First-principles data

Compound & Space group & Case & Functional & Remark & Result \\
\hline
the second transition state in the aqueous cleavage of the Sc-O bond of Sc(OH)2(H2O)-OSi(OH)3 (a cluster model of a silicate of Sc) by H2O2 (keeping its O-O bond) & - & 3 further explicit waters, etchant at 1 mol/L, a path on which the metal first binds the new group; at this point: 2 H transfers & ωB97M-V/SMD//B3LYP-D4 & - & bond order (Wiberg) of the Sc–O linkage to the departing fragment 0.54; net atomic charge of the scandium centre from intrinsic atomic orbitals 1.38 e; IAO partial charge of the leaving oxygen atom -1.01 e \\
heavily doped GaP (F-43m) with 3.12% substitution of P by O ([O] = 7.7×10²⁰ cm⁻³) & - & regularly spaced neutral dopants, constrained to the pristine r2SCAN cell & DFT (r2SCAN) & not checked against measurements & average relative change in lattice parameter for an unconstrained cell -0.394 %; (Δa/a)/N$_{dopant}$ -5.11 Å³; computed bandgap variation arising from impurity-induced lattice strain alone -0.020 eV \\
the first transition state in the aqueous cleavage of the Si-O bond of Si(OH)F2-OH by F⁻ with NH4⁺ & - & 3 further explicit waters, etchant at 1 mol/L, its parts already together, associative path; at this point: Si-F forms & B3LYP-D4/C-PCM & - & silicon–oxygen separation along the bond to the leaving group 1.607 angstrom; magnitude of the imaginary vibrational frequency 111 cm-1; forming Si–F bond distance 2.433 angstrom; ∠(forming bond, bond to LG) 86 degrees \\
BaTiO$_{3}$ (perovskite, 8 f.u.) with Al-for-Ti substitution (×1) and interstitial H (×1) & - & lowest-energy configuration found, zero stress, space group P1, pseudocubic axes a ≤ b ≤ c, single-domain response at 0 K and constant strain & DFT-LDA & the same calculation in r2SCAN+rVV10 missed its lab check; the cell is polar, so this may be a frozen ferroelectric's response & lowest principal static k-value 48.8; intermediate principal static relative permittivity 87.0; max. principal static k-value 162 \\
reaction Sc(MeCp)2* → Sc(cyclo[C(CH2)CHCHCHCH])(MeCp)* + H* on Sc/Si-terminated ScSi(010) (axes c < a < b) & - & - & rev-vdW-DF2 & this method puts whole depositions too far uphill & ΔE$_{rxn}$ (species adsorbed separately) 0.01 eV \\
Ni2Al3 & P-3m1 & Mn migration by the vacancy mechanism, on Ni's site, paired with a vacancy of Ni & RPBE on r2SCAN geometries & the same calculation in r2SCAN missed its lab check; the whole cell distorts, so it may depend on the cell's size & activation energy of diffusion at a fixed vacancy concentration 2.14 eV \\
bare C54-TiSi2(001) & - & F atom (bonded to Ti of the surface) of reacted CF (split into C (on Si and Ti) and F (on Ti)), coverage 0.64 per nm² & RPBE ΔSCF on r2SCAN+rVV10 geometries & its lab check passed, but had no case like this; the thin slab distorts; the surface is metastable, as it has a lower form; other products may be lower & F 1s binding energy (referenced to the Fermi level, calibrated to one measured line) 683.70 eV \\
TiN(111), with a full layer of O in the places of the next N, and H on one O in three & - & band of the Si-O stretch of O bonded to Si and three Ti (mixed with the symmetric Ti-O stretch of O bonded to Si and three Ti; one mode per cell) at the reacting site after the step O-H* + SiMe3(NMe2) → O-SiMe3* + HNMe2, 0.9 nm² cell & r2SCAN+rVV10 & such values missed their lab check in r2SCAN+rVV10; an idealized termination; the product may have lower forms & vibrational frequency in the harmonic approximation 744 cm-1 \\
bixbyite In2O3 & Ia-3 & Ru on In's site, S6-symmetric In site, charge +2, 3 unpaired electrons, no free-carrier scattering, 1e20 defects/cm³ & PBEsol (partly with r2SCAN force constants) + T-matrix and Boltzmann transport & the same calculation in r2SCAN missed its lab check on dopants that give free carriers; the defect's scattering is probably a little low; leaves out scattering by the defect's spin or reorientation; the change in the bonds probably reaches beyond the atoms calculated & mean defect scattering rate of 0.5 THz phonons 0.020 ns⁻¹; mean defect scattering rate of 1 THz phonons 0.30 ns⁻¹; mean defect scattering rate of 1.5 THz phonons 1.6 ns⁻¹; mean defect scattering rate of 2 THz phonons 6.2 ns⁻¹; mean defect scattering rate of 3 THz phonons 49 ns⁻¹; mean defect scattering rate of 4 THz phonons 65 ns⁻¹ \\
heavily Mg-doped GaAlAs$_{2}$ (P-4m2) with 3.12% substitution on the Al sublattice (3.4×10²⁰ cm⁻³) & - & ordered alloy, periodically repeated neutral dopants, lattice constants fixed at the undoped r2SCAN values, no SOC & LAK on r2SCAN geometries & the same calculation in HSE06 missed its lab check & Burstein–Moss shift of the undoped host at the same hole concentration in the rigid-band approximation 0.153 eV; optical hole mass with E$_{F}$ shifted rigidly in the undoped host bands to give the same hole count 0.483 m0; unscreened plasma energy of the undoped host in the rigid-band approximation at the same hole concentration 0.988 eV \\
Ru(0001) (clean) & - & band of the C-H stretch of CH3 bonded to N (the 7th highest in wavenumber of 7 such; one mode per cell) at the reacting site after the step Ta(NMe2)5 → Ta(NMe2)4* + NMe2*, 1.0 nm² per periodic cell & r2SCAN+rVV10 & the product may have lower forms & bond length averaged over the stretching bonds 1.118 angstrom; bond-parallel Cartesian force constant k$_{∥}$ between the two bonded atoms 23.2 eV/Å² \\
NH$_{2}$ on bare (11$\bar{2}$0)-oriented 4H-SiC & - & intact molecule, surface coverage 0.93 nm^-2 & r2SCAN+rVV10 & - & Bader net charge on the adsorbed molecule or its fragments -0.79 e; vacuum-level change caused by the adsorbate -0.05 eV; absolute Hirshfeld spin moment of the adsorbate 0.00 μB \\
alpha-Al$_{2}$O$_{3}$ & #167 & pair made of O-site C and Al-site Zr, charge 0, spin 1/2, about C1 symmetry, nucleus: O with 4 Al at 1.85 to 2.01 Å, 2.66 Å from the atom with the most spin & hybrid DFT (HSE06) & - & principal component of A(¹⁷O) with the smallest absolute value -9.18 MHz; ¹⁷O principal hyperfine coupling constant (middle by magnitude) -9.19 MHz; principal component of A(¹⁷O) with the largest absolute value -25.9 MHz; core contribution to the ¹⁷O Fermi contact term 4.23 MHz \\
one adsorbed Ni atom on a (111)-oriented Rh substrate compressed by 3% along both in-plane directions & - & - & DFT (PBEsol) & functionals disagree on its spin & nearest-neighbour distance to Rh at the preferred adsorption site 2.38 angstrom; vertical distance above the outermost atom of the clean surface, at the minimum-energy site 1.86 angstrom; net atomic charge from Bader analysis at the most stable site 0.19 e; absolute value of the Hirshfeld-projected spin moment on the adatom, most stable site 0.00 μB; energy in the hcp hollow less that in the fcc hollow 0.038 eV \\
ScF3(100) at its fivefold site & - & reaction Sc(CH3CN)2* + 3 F* → Sc vacancy + ScF3(CH3CN)2(g) at a top Sc atom (originally bonded to 5 F), 1.62 nm² cell & ωB97M-V//r2SCAN+rVV10 & not checked against measurements; a state may be metastable; includes a rearrangement of the surface; the vacancy's form may be peculiar to r2SCAN+rVV10 & desorption energy of the volatile etch product 5.56 eV \\
Pt(111) (clean surface) & - & surface Pt atom (bonded to 9 Pt, and to N of the adsorbate; 0.1 Å above the adsorbate-free surface's top heavy atom) beside reacted N2O (split into N2 (on Pt) and O (on Pt)), 0.94 nm⁻² coverage & r2SCAN on r2SCAN+rVV10 geometries & other products may be lower & Pt Bader charge (ground state) 0.15 e; atoms-in-molecules (AIM) charge on Pt with the core vacancy present and its charge counted 0.18 e \\
monoclinic Ga$_{2}$O$_{3}$ & - & pair made of Ga-site Li and Ga-site Zn, charge 0, spin 1/2, on the Ga site with 4 O at a mean 1.84 Å and the Ga site with 4 O at a mean 1.84 Å, about C1 symmetry, nucleus: Ga with 4 O at 1.83 to 1.86 Å, 3.2 Å from the atom with the most spin & r2SCAN on HSE06 geometries & - & C$_{Q}$(⁶⁹Ga) -14.8 MHz; integrated spin magnetization in the atom's Voronoi volume -0.003 electrons \\
substitutional Ti on Co sites at the Σ11 (113)[1$\bar{1}$0] symmetric tilt grain boundary of fluorite-type CoSi$_{2}$ & - & 0.94 nm² per solute atom & DFT (r2SCAN) & not checked against measurements; the host has moments that may be an artifact; the fracture surfaces are metastable & free-surface segregation energy from its most stable form, off the lattice sites beside an empty Co site, in bulk CoSi2 (negative if bound) (solute left where the cleavage finds it) -1.94 eV \\
the reaction cyclo[C(CH3)CH2CH2CH2CH]* → cyclo[C(CH3)CH2CH2CHCH]* + H* on Ir(100) & - & - & rev-vdW-DF2 & this method missed its lab check & E$_{a}$ from the adsorbed reactant 0.38 eV; E$_{TS}$ − E(gas-phase reactant) -1.41 eV \\
h-BN & #194 & pair made of B-site Al and a N antisite on the B site, at the measured lattice, charge +1, spin 1/2, about C1 symmetry, nucleus: N with 3 B at 1.42 to 1.45 Å, 2.89 Å from the atom with the most spin & r2SCAN on HSE06 geometries & - & ¹⁴N nuclear quadrupole coupling constant -0.25 MHz; integrated spin magnetization in the atom's Voronoi volume 0.030 electrons \\
α-cristobalite SiO$_{2}$(101) surface with 4.9 single silanol groups per nm² & - & band of the O-H stretch of weakly hydrogen-bonded OH bonded to Si (the higher in wavenumber of 2 such; 2 modes per cell) at the reacting site before the step O-H* + RuCp2 → O-Ru(C5H5)* + CpH, 1.6 nm² per periodic cell & r2SCAN+rVV10 & not checked against measurements & out-of-plane IR intensity per cell 8.9 km/mol \\
antipolar orthorhombic (Pbca) HfO2 with La on 6.25% of the cation sites and compensating vacancies on 1.56% of the O sites & - & clamped to the polar phase's (111) plane at -2% biaxial strain, in its own lowest orientation, one quasi-random Hf30La2O63 cell & DFT (r2SCAN) & not checked against measurements & total energy difference with respect to the Pca2_1 ferroelectric film -4.0 meV per formula unit \\
a-InGaZnO$_{4}$ (low density, 5.53 g/cc) & - & O atom (neighbours Ga at 1.81 Å (which has 4 O), In at 2.11 Å (6 O), In at 2.34 Å (5 O); 3.36 Å from the defect) at an O vacancy (charge +2; the missing O was bonded to 1 Ga and 2 Zn; nearest metals Zn at 2.3 Å, Ga at 2.3 Å, Ga at 3.0 Å, Zn at 3.2 Å and Ga at 3.8 Å), broadening of 1 eV, energy axis shifted so the ZnO peak matches experiment & r2SCAN with a full core hole & such values missed their lab check; a learned potential made the glass; includes a lasting rearrangement of the glass & leading-edge position of the O K-edge XAS at σ$_{abs}$ = 0.25 Mb 531.57 eV; intensity-weighted mean energy of the O K-edge absorption (528–548 eV) 538.35 eV; energy of the 1st of 3 peaks in the oxygen K-edge X-ray absorption spectrum 533.2 eV; position of the 2nd of 3 oxygen K-edge absorption peaks 536.0 eV; O K-edge XANES peak position (peak 3 of 3) 543.9 eV \\
gaseous IrMe & - & name: methyliridium & binary-encounter-Bethe (BEB) theory on G0W0 levels//ωB97X-D3(BJ) & not checked against measurements & total electron impact ionisation cross-section at 50 eV 10.9 Å²; total electron impact ionisation cross-section at 70 eV 11.1 Å²; total electron impact ionisation cross-section at 100 eV 10.6 Å²; total electron impact ionisation cross-section at 200 eV 8.31 Å²; total electron impact ionisation cross-section at 500 eV 4.85 Å²; total electron impact ionisation cross-section at 1000 eV 2.93 Å² \\
interstitial O in the SiO$_{2}$/Si(110) interface region & - & 3.2 Å into the amorphous SiO2 from interface 1, bonded to 2 Si at charge 0, bonded to 1 H + 1 Si at charge -2 & hybrid DFT (HSE06) & one site in one model; one charge is only metastable; its rebonding leaves an atom further out short of a bond; the defect moves or rebonds away from this site; not converged with the cell's size; this method missed its lab check & E$_{t}$ − E$_{v}$ (0/-2), Si 1.53 eV; E$_{C}$ − E$_{t}$ (0/-2, Si) -0.40 eV; E$_{t}$ − E$_{v}$ (0/-2), a-SiO$_{2}$ 5.07 eV; CTL (0/-2) depth below the a-SiO$_{2}$ CBM 2.41 eV; E$_{t}$ − E$_{v}$ (-1/-2), Si 1.25 eV; E$_{C}$ − E$_{t}$ (-1/-2, Si) -0.12 eV \\
bare GaN (10$\bar{1}$0) substrate & - & O atom (bonded to C and Al, and to Ga of the surface) of intact adsorbed AlMe2(OiPr), 1.01 nm⁻² coverage & PBEsol ΔSCF on r2SCAN+rVV10 geometries & its lab check passed, but had no case like this; at best metastable, as a reacted form is lower & O 1s core-level binding energy (CLBE, from the surface's pre-adsorption vacuum level, aligned to one measured peak) 536.83 eV \\
amorphous In-Zn oxide (In:Zn = 1:5) & - & Zn atom (bonded to 4 O; 3.78 Å from the defect) at interstitial H (charge -1; as a hydroxyl; nearest metals Zn at 2.4 Å, Zn at 2.4 Å, In at 2.6 Å, Zn at 2.7 Å and In at 2.9 Å) & LAK on r2SCAN geometries & such values missed their lab check; a learned potential made the glass; it may ionize in a larger cell; metals trap two of the electrons, and in HSE06 such forms are almost never as stable as charge +1 & C_Q(⁶⁷Zn) 12.6 MHz \\
ZrSi2 & Cmcm & dissolved Ga, rich limits set by the pure elements or spontaneous vacancies, ignoring other compounds & optB86b-vdW on r2SCAN geometries & the same calculation in r2SCAN missed its lab check & Q (V_Si mechanism, equilibrium, Zr-rich, from the most stable site) 1.21 eV; equilibrium E$_{a}$ for Si-vacancy-assisted diffusion from the ground-state site, Si-rich 2.21 eV \\
GaMe3 adsorbed on bare tetragonal SrTiO3(001), TiO2-ended & - & intact molecule, surface coverage 0.83 nm^-2 & RPBE-D3//r2SCAN+rVV10 & not checked against measurements; the real surface's reconstruction is left out & E$_{slab}$+ads − E$_{slab}$ − E$_{ads}$,free -1.20 eV \\
amorphous indium gallium zinc oxide with an atomic ratio of In:Ga:Zn = 5:1:6 & - & O atom (neighbours Zn at 1.97 Å (which has 4 O), Zn at 1.97 Å (4 O), Zn at 2.03 Å (5 O), In at 2.26 Å (6 O); 3.99 Å from the defect) at an O vacancy holding one H (charge -1; as H on metal; the missing O was bonded to 4 In; nearest metals In at 1.5 Å, In at 2.1 Å, In at 2.2 Å, In at 2.5 Å and Zn at 3.7 Å) & r2SCAN ΔSCF & not checked against measurements; a learned potential made the glass; it may ionize in a larger cell; metals trap two of the electrons, and in HSE06 such forms are almost never as stable as charge +1; without the cell's charged background, about 0.2 eV higher per unit of positive charge & XPS chemical shift ΔE$_{b}$ of the O 1s level relative to its mean in the defect-free film -0.19 eV \\
β-Si3N4(0001) with 6.0 NH2 and 6.0 NH per nm² & - & Si atom (in Cl2H3N2Si; bonded to N and 2 Cl, and to N of the surface) of the adsorbed product of the step N-SiCl3* + N2H4 → N-SiCl2(NHNH2)* + HCl (earlier: SiCl4 binds at N-H and loses Cl as HCl), coverage 0.67 per nm² & PBEsol ΔSCF on r2SCAN+rVV10 geometries & not checked against measurements; the product may have lower forms & XPS chemical shift of Si 2p3/2 vs. Si bonded to 4 Cl in SiCl$_{4}$(g) -3.46 eV \\
unmodified copper (100) & - & ordered monolayer of the phosphonic acid C6H6F9O3P (R-PO(OH)2 → RPO3H* + ½ H2, R = 1H,1H,2H,2H-perfluorohexyl), 1-molecule cell, 2.25 molecules/nm² & rev-vdW-DF2 & not checked against measurements & ΔE$_{rxn}$ per molecule (vs uncoated surface + gas, negative if favourable) -1.82 eV; areal reaction energy ΔE/A (uncoated surface and gas as reference, ΔE < 0 favorable) -4.1 eV/nm²; work function of the unfunctionalized surface 4.81 eV \\